C6H16O14 (P-1), -1.5% equibiaxial strain in (001) by rVV10 → maximum distance from H to its first-shell neighbors 1.016 Å
C8H4N2 (P2_1/c), under 3 GPa pressure by HSE06+D3 → maximum distance from H to its first-shell neighbors 1.079 Å, volume change -15.13 %